RuCl(CO)3* + AlH3Cl* → RuHCl(CO)3* + AlH2Cl* on Ru(0001)
functional: r²SCAN+rVV10//rev-vdW-DF2
remark: the same calculation in rev-vdW-DF2 missed its lab check; only an estimate, as no saddle converged
E_act vs. separately adsorbed reactants: 1.29 eV

step H2* + F* → HF* + H* on Ir(111) with a preadsorbed F coverage of 7.8 nm⁻², 1.03 nm² surface supercell
functional: RPBE//rev-vdW-DF2
remark: an adsorbed state may be short-lived
E_act vs. separately adsorbed reactants: 0.16 eV

HCOOH* + F* → HCOO* + HF* on Mo(321)
functional: RPBE//rev-vdW-DF2
E_act vs. separately adsorbed reactants: 1.07 eV

the reaction Rh(Me-amd)(CO)2* + O* → Rh(CH3NC(CH3)NCH2)(CO)2* + OH* on Rh(111), Me-amd: N,N'-dimethylacetamidinate
functional: r²SCAN+rVV10//rev-vdW-DF2
remark: the same calculation in rev-vdW-DF2 missed its lab check; the slab's lower magnetic state isn't used
E_act vs. separately adsorbed reactants: 1.44 eV

the reaction CH3NC(CH3)NCH2O* + O* → CH3NC(CH3)NCHO* + OH* on Cu(111)
functional: RPBE//rev-vdW-DF2
E_act vs. separately adsorbed reactants: 0.86 eV